- rutile (TiO₂), Co_Ti center, charge +2, spin 3/2, about Cs symmetry, nucleus: O with 3 Ti at 1.87 to 2.14 Å, 2.72 Å from the atom with the most spin: DFT-HSE06 (remark: a lower, rearranged state exists) ¹⁷O HFC principal value Aii (lowest in magnitude) -0.40 MHz, oxygen-17 hyperfine interaction tensor eigenvalue with the middle absolute value -4.41 MHz, oxygen-17 hyperfine interaction tensor eigenvalue farthest from zero -6.12 MHz, core spin-polarisation contribution to A_iso(¹⁷O) 2.51 MHz
- monoclinic HfO₂ (P2₁/c, no. 14), W_Hf–Sr_Hf pair, charge +1, spin 1/2, about C1 symmetry, nucleus: O with 1 O at 2.07 Å and 4 Hf at 2.21 to 2.49 Å, 2.07 Å from the atom with the most spin: DFT-HSE06 (remark: this charge is never the stable one) ¹⁷O HFC principal value Aii (lowest in magnitude) -8.05 MHz, oxygen-17 hyperfine interaction tensor eigenvalue with the middle absolute value -9.22 MHz, oxygen-17 hyperfine interaction tensor eigenvalue farthest from zero -226 MHz, core spin-polarisation contribution to A_iso(¹⁷O) 62.1 MHz
- α-Al₂O₃ (R3̄c, no. 167), Si_Al–C_O pair, charge +1, spin 1, about C1 symmetry, nucleus: O with 4 Al at 1.86 to 1.99 Å, 2.68 Å from the atom with the most spin: DFT-HSE06 ¹⁷O HFC principal value Aii (lowest in magnitude) -8.66 MHz, oxygen-17 hyperfine interaction tensor eigenvalue with the middle absolute value -8.71 MHz, oxygen-17 hyperfine interaction tensor eigenvalue farthest from zero -19.1 MHz, core spin-polarisation contribution to A_iso(¹⁷O) 2.45 MHz